monoclinic BaB2O3(OH)2 (P2/c, #13) was studied in r²SCAN, where its theoretical minimum direct band gap equals 5.55 eV.

Within HSE06, rhombohedral K4BaF6 (R-3c, #167) is found to have a theoretical minimum direct band gap of 7.46 eV and a theoretical band-gap energy (incl. SOC) of 7.42 eV.

Cs2CuPuI6 (C2/m) was studied in r²SCAN+rVV10, where its theoretical minimum direct band gap equals 0.95 eV and its theoretical band-gap energy (incl. SOC) equals 0.82 eV.

Within HSE06, tetragonal BaSr4Co2N4 (P4/ncc, #130) is found to have a theoretical minimum direct band gap of 1.38 eV.

Within HSE06, trigonal ZnGaON (P3m1, #156) is found to have a theoretical minimum direct band gap of 0.96 eV, a theoretical band-gap energy (incl. SOC) of 0.95 eV and a theoretical lowest direct bandgap including spin-orbit interaction of 0.95 eV.

Within HSE06, monoclinic Na3Pr2SmSe6 (C2/m, #12) (remark: 4f levels left out) is found to have a theoretical minimum direct band gap of 2.90 eV.

Within HSE06, Ba3CaSn2 (Ibam) is found to have a theoretical minimum direct band gap of 0.45 eV, a theoretical band-gap energy (incl. SOC) of 0.38 eV and a theoretical lowest direct bandgap including spin-orbit interaction of 0.38 eV.

Within HSE06, C10H8ClNO (P-1) is found to have a theoretical minimum direct band gap of 3.94 eV and a theoretical band-gap energy (incl. SOC) of 3.88 eV.